PBEsol gives the Σ11 (332)[1-10] symmetric tilt grain boundary in rock-salt HfN (remark: not checked against measurements; may depend on the cell's size) a grain boundary energy of 1.958 J/m².
RPBE predicts that the asymmetric 33.6° grain boundary (-2 -13 5)/(-3 -3 2) (Σ33) in L12 Zr3Al (remark: not checked against measurements; a lower structure may exist; may depend on the cell's size) has a grain boundary energy of 0.89 J/m².